formula  space group  system  theory  remark  result
boundary diffusion of B in hcp Ru along the (11-24)[1-100] symmetric tilt boundary  -  -  r²SCAN  this method missed its lab check  E_segr vs the solute in its ground-state site in bulk Ru (<0 = bound) -2.31 eV
bulk NiF2  P42/mnm  etch reaction NiF2(s) + 2 HNMe2(g) → Ni(NMe2)2(g) + 2 HF(g)  rev-vdW-DF2//r²SCAN+rVV10  only r2SCAN+rVV10 has a lab check's verdict; its electronic state is in doubt  overall reaction energy per removed atom 2.35 eV
tungsten (W)  Im-3m  step edge parallel to [01-1] (vicinal tilt toward (111)) between (211) terraces, non-reconstructed (533) vicinal slab, 1 ML step height, 14.6 Å terrace width  LDA on rescaled PBEsol geometries  the same calculation in r2SCAN+rVV10 missed its lab check; not converged with the slab's thickness or the k-mesh; depends on the convention for the terraces' area, here their perpendicular projection  ledge formation energy per edge repeat unit 408 meV; E_step per unit length 91.8 meV/Å
molybdenum disilicide (MoSi2)  I4/mmm  free-standing (110) slab, 2.27 nm thick,, 10-layer slab at 300 K, current in the [1-10] direction  PBEsol on rescaled r²SCAN geometries  not checked against measurements  ballistic conductance per unit width at E − E_F = -0.2 eV 5.05 G₀/nm; ballistic conductance per unit width at E − E_F = -0.1 eV 5.21 G₀/nm; ballistic conductance per unit width at E − E_F = +0.1 eV 10.8 G₀/nm; ballistic conductance per unit width at E − E_F = +0.2 eV 10.3 G₀/nm
bare rhodium (111) substrate  -  band of the O-C stretch of CH3 bonded to O (one mode per cell) at the reacting site before the step OMe* + H* → MeOH (earlier: MeOH dissociates at a bond to H), 1.0 nm² supercell  rev-vdW-DF2  -  average bond length for the stretching mode 1.434 angstrom
bare Ir(111)  -  ordered monolayer of the amine C8H19N (R-NH2 → RNH2*, R = octyl), 5.24 molecules per nm², 1 per cell  r²SCAN+rVV10 on rev-vdW-DF2 geometries  not checked against measurements  WF of the uncoated surface 5.64 eV
a-GaZnO (Ga:Zn = 5:1)  -  O atom (bonded to 2 Ga and 1 Zn at 1.78 to 1.97 Å), defect-free quenched configuration #3  r²SCAN  such values missed their lab check; a learned potential made the glass  C_Q (e²qQ/h) of ¹⁷O 5.67 MHz; electric-field-gradient (EFG) asymmetry η 0.29
an O vacancy near the interface of HfO2/SiO2 on Si(001) (model 2)  -  0.3 Å into the amorphous HfO2 from interface 3, the second interface of SiO2 with HfO2, at a site bonded to 3 Hf  HSE  one site in one model  total spin magnetization in charge state 0 0.00 Bohr magnetons; nearest Hf–Hf spacing across the vacancy for q = 0 3.26 angstrom
amorphous In-Ga-Zn oxide (In:Ga:Zn = 3:2:1)  -  O atom (bonded to 1 In and 2 Ga at 1.84 to 2.12 Å), defect-free, quenched sample 7  r²SCAN  such values missed their lab check; a learned potential made the glass  C_Q (e²qQ/h) of ¹⁷O 4.48 MHz; electric-field-gradient (EFG) asymmetry η 0.52
diamond-cubic Ge  Fd-3m  Al on Ge's site next to N on Ge's site, at the measured lattice, charge -1, spin 1/2, about Cs symmetry, nucleus: Ge with 4 Ge at 2.45 Å, 6.22 Å from the atom with the most spin  DD-PBE0 on HSE06 geometries  this charge is never the stable one; the isotropic part lacks core polarization  ⁷³Ge Fermi contact hyperfine interaction -11.7 MHz; uniaxial part (A∥ − A_iso)/2 of the Ge-73 hyperfine tensor -0.87 MHz
WBr5* → WBr4* + Br* on the Si-terminated tetragonal WSi2(112) surface with 4.8 CH3/nm² preadsorbed  -  1.24 nm² surface supercell  RPBE//rev-vdW-DF2  the surface itself rearranges; the layer rearranges into a higher form than its reference, and a lower one may exist  transition-state energy relative to that on the clean surface, both referenced to the gas phase 4.56 eV
gaseous InMeF  -  name: fluoro(methyl)indium  G0W0@ωB97X-D3(BJ)//ωB97X-D3(BJ)  not checked against measurements  IE of occupied level 1, numbered from the top with degenerate levels merged 8.3 eV; IE of occupied level 2, numbered from the top with degenerate levels merged 10.7 eV; IE of occupied level 3, numbered from the top with degenerate levels merged 11.6 eV; IE of occupied level 4, numbered from the top with degenerate levels merged 12.6 eV; IE of occupied level 5, numbered from the top with degenerate levels merged 13.8 eV; IE of occupied level 6, numbered from the top with degenerate levels merged 14.3 eV
bare MgO(100)  -  ordered monolayer of the amine C6H7N (R-NH2 → RNH2*, R = phenyl)  rev-vdW-DF2  this kind of calculation missed its lab check; at one density or more, not every molecule is bonded to the surface  surface density that minimises the energy per adsorbed molecule (3.25, 3.79 and 4.55 compared) 3.25 molecules/nm²
boron nitride (BN)  -  PKA on the N sublattice, hexagonal BN structure, bonded to 3 B, 192-atom cell at 0 K, at r2SCAN+rVV10's lattice, kicked about 3° off [-1010], 3° from pointing at a bonded neighbour, on a line that passes 0.1 Å from the B atom 1.4 Å ahead, one trajectory after a recoil of 88.7 eV  PBEsol on r²SCAN geometries  not checked against measurements  trajectory's peak potential energy above that of the defect-free crystal 57.27 eV
Si(OH)3–CH3 + H3O⁺(aq) (Si–C acid hydrolysis, low-k OSG cluster model)  -  dissociative reaction path, 1 M etchant, 2 added explicit waters  r²SCAN-D4/SMD//B3LYP-D4  this method missed its lab check; probably too high, as the hydronium must stay beside the bond  Gibbs free energy barrier at 25 °C (largest rise from the reactants or any preceding minimum) 149.5 kJ mol⁻¹; log10 of the Eyring rate constant per bond (s⁻¹) at 25 °C and 1 M etchant -13.4
clean TiO2 anatase (101)  -  ordered monolayer of the phosphonic acid C7H9O3P (R-PO(OH)2 → RPO3H* + H*, R = benzyl, H* on a surface anion), surface density 2.58 molecules per nm², 1 in each cell  r²SCAN+rVV10 on rev-vdW-DF2 geometries  not checked against measurements; protons moved, so the layer isn't quite the equation's product  average reaction energy per adsorbate (uncoated surface and gas as reference, negative = favourable) -2.86 eV
β-phase Si3N4(0001) at coverages of 6.0 NH2 nm⁻² and 6.0 NH nm⁻²  -  reaction N-H* + PO(OMe)3 → N-PO(OMe)2* + MeOH (first ligand exchange), 1.50 nm² surface cell  r²SCAN+rVV10  -  pre-reaction HOMO level of the slab relative to E_vac -4.24 eV; lowest unoccupied energy level of the starting slab with respect to vacuum -0.54 eV; change in outward electric dipole moment per cell on forming the activated complex from the unreacted surface -0.25 e Å
tetragonal strontium titanate  -  pair made of a substitutional Mg impurity at the Ti site and a substitutional Nb impurity at the Ti site (Mg_Ti–Nb_Ti), charge -1, atom: O with 1 Nb at 1.90 Å, 1 Mg at 2.01 Å and 4 Sr at 2.64 to 2.94 Å, 1.9 Å from the defect  PBEsol ΔSCF on r²SCAN geometries  such values missed their lab check  O 1s BE shift referenced to the same crystallographic site in the pristine host 0.16 eV; O 1s core-level binding energy shift relative to the average over O sites in the perfect crystal 0.15 eV
one excess Sr atom in hydrogenated a-Si with 10% H  -  charge state 0, averaged over the lowest-energy site in each cell  r²SCAN  a learned potential made the glass  total magnetisation 0.0 Bohr magnetons
amorphous Ga-Zn oxide (Ga:Zn = 2:1)  -  O atom (bonded to 2 Ga and 2 Zn; 3.07 Å from the defect) at interstitial H (charge -1; as H on metal; nearest metals Ga at 1.6 Å, Zn at 2.5 Å, Zn at 3.0 Å, Zn at 3.1 Å and Zn at 3.2 Å)  r²SCAN  not checked against measurements; a learned potential made the glass; usually not the lowest form at this charge; without the cell's charged background, about 0.2 eV higher per unit of positive charge; with the core hole its sign may differ  initial-state ΔBE(O 1s) vs. the O mean in the defect-free film 0.14 eV; initial-state O 1s core-level binding energy shift relative to the same atom in the defect-free structure 0.19 eV
ferroelectric Pca2_1 ZrO2(001) film sandwiched between Ti-terminated TiN(111) electrodes under short-circuit conditions  -  8 cation planes thick, rock-salt TiN strained to fit the film, abrupt single-domain model, polarization counted from cubic fluorite, with 1/2 O added for each outermost cation at its top interface, polarized away from the top interface, planes counted from the interface that the polarization points away from  r²SCAN+rVV10  not checked against measurements  average cation Bader charge in cation layer 7 2.63 e; average cation Bader charge in cation layer 8 1.90 e
protonolysis reaction SiH2I2(g) + CH3C(O)OH(g) → SiH2IOC(CH3)(O)(g) + HI(g)  -  -  ωB97M-V//ωB97X-D3(BJ)  this method missed its lab check on activation energies  ΔH‡(298 K) relative to separated reactants on the singlet surface 42.6 kJ mol⁻¹
ferroelectric orthorhombic hafnium oxide  -  pair made of a substitutional Al impurity at the Hf site and a substitutional N impurity at the O site (Al_Hf–N_O), charge +3, spin 1/2, on the O site with 3 Hf at a mean 2.10 Å, about C1 symmetry, nucleus: O with 1 N at 1.35 Å and 2 Hf at 2.21 to 2.29 Å, 1.35 Å from the atom with the most spin  PBEsol on HSE06 geometries  the electron may be partly the host's own  ¹⁷O Fermi contact term -6.41 MHz; anisotropic ¹⁷O hyperfine coupling constant b (A∥ = a + 2b) -22.1 MHz; ¹⁷O quadrupolar coupling constant C_Q -12.1 MHz; Voronoi atomic spin population ρ 0.130 electrons
perovskite SrTiO3 with 6 Pb for Sr in 8 formula units  -  one quasi-random cell, stress-free, space group P4mm, pseudocubic axes a ≤ b ≤ c, single domain at 0 K and fixed strain  GGA-PBEsol  the same calculation in r2SCAN+rVV10 missed its lab check; the cell is polar, so this may be a frozen ferroelectric's response; omits the quantum motion that keeps real SrTiO3 non-polar  mean static dielectric constant ε_0 111; static dielectric constant ε_0 in the a direction 152; static dielectric constant along b 152; c-axis static dielectric constant 30.5
the reaction SiH3Cl* → SiH3* + Cl* on Ni/Si-terminated NiSi(111) precovered with 1.9 (EtCp) per nm²  -  1.54 nm² cell  harmonic transition-state theory on optB88-vdW//rev-vdW-DF2  the same calculation in rev-vdW-DF2 missed its lab check on clean surfaces' barriers  log10 k_b (s⁻¹ per site, unit coverages) at 300 °C -1.7; log10 of the unblocked reaction probability per gas-surface encounter at 300 °C (no blocking by the layer) -1.5
an extra Sb atom in amorphous La2O3  -  charge +5, Fermi level at mid-gap, mean over cells' lowest sites  r²SCAN+rVV10 on r²SCAN geometries  not checked against measurements; a learned potential made the glass; charge or spin leaves the guest in some cells; an electronic state is unsure; the glass settled further in some cells  E_sol vs. bulk Sb 1.32 eV; solution energy relative to an isolated Sb atom -1.47 eV
subsurface interstitial F under the Ti(0001) surface  -  1.9 F atoms/nm², most stable site 2.15 to 4.3 Å deep  rev-vdW-DF2  magnetic, but relaxed without spin  frozen-host frequency of the lowest-lying of the three vibrational modes of the fluorine atom 309 cm^-1; F vibrational frequency (second highest of three modes, frozen lattice) 314 cm^-1; frequency ν of the stiffest of the three localized F modes with the host held fixed 346 cm^-1
clean GaAs(110) slab  -  surface Ga atom (bonded to 3 As, and to Si of the adsorbate; 0.2 Å below the adsorbate-free surface's top heavy atom) beside the adsorbed product of the step Si2Cl6 → SiCl3* + SiCl3* (SiCl3 = trichlorosilyl), 0.74 nm⁻² coverage  r²SCAN ΔSCF on r²SCAN+rVV10 geometries  its lab check passed, but had no case like this; the product may have lower forms  Ga 2p3/2 binding energy shift relative to the substrate peak 0.04 eV; Ga 2p3/2 core-level shift excluding final-state screening, relative to the same line of the substrate -0.06 eV; final-state component of the Ga 2p3/2 CLS (referenced to the substrate line) 0.10 eV
aqueous-phase reaction between Si(NH2)3(SiH3) and H2O forming Si(OH)(NH2)3 and SiH4  -  in pure water, 1 M undissociated molecules, continuum solvation only  DLPNO-CCSD(T)/CBS//B3LYP-D4 plus ωB97M-V/SMD solvation  checked against only a few measurements  Gibbs free energy change for the reaction at 25 °C -122.6 kJ mol⁻¹
a-InZnO (In:Zn = 1:5)  -  O atom (bonded to 4 Zn; 3.97 Å from the defect) at interstitial H (charge -1; as a hydroxyl; nearest metals Zn at 2.4 Å, Zn at 2.4 Å, Zn at 2.4 Å, Zn at 2.6 Å and Zn at 2.7 Å)  r²SCAN  not checked against measurements; a learned potential made the glass; metals trap two of the electrons, and in HSE06 such forms are almost never as stable as charge +1; includes a lasting rearrangement of the glass; without the cell's charged background, about 0.2 eV higher per unit of positive charge; with the core hole its sign may differ  initial-state ΔBE(O 1s) vs. the O mean in the defect-free film 0.45 eV; initial-state O 1s core-level binding energy shift relative to the same atom in the defect-free structure 0.20 eV
water attack on cluster-modeled SiO2 (Si(OSiH3)(OH)2-OH) with Si-O bond rupture in aqueous solution  -  associative pathway in pure water, 3 extra explicit H2O  r²SCAN-D4/SMD//B3LYP-D4  this method missed its lab check; the change with temperature is unreliable  per-bond log10 TST rate (rate in s⁻¹) in water alone at T = 80 °C 0.7; per-bond log10 TST rate (rate in s⁻¹) in water alone at T = 160 °C 1.1
Pb2ZrTiO6  R3m  Ag on Zr's site  r²SCAN  the spin is unsure  no. of unpaired electrons for defect charge +4 1; no. of unpaired electrons for defect charge +3 0.0; no. of unpaired electrons for defect charge 0 1; no. of unpaired electrons for defect charge -2 1; no. of unpaired electrons for defect charge -3 0.0; Ag site-projected magnetic moment inside the PAW augmentation sphere, defect charge +4 0.01 Bohr magnetons